First-principles data

TASK gives interstitial O near the interface of monoclinic HfO2(001) on amorphous SiO2 (2.1 Å into the monoclinic HfO2 from interface 1, bonded to 1 O at charge +2, bonded to 1 Hf + 2 Si at charge -2) (remark: one site in one model; includes a wider rearrangement of the stack; the defect moves or rebonds away from this site; not converged with the cell's size; the same calculation in HSE06 missed its lab check) a Fermi level above the monoclinic HfO₂ VBM at which charge states 0 and -2 have equal formation energy of 2.02 eV.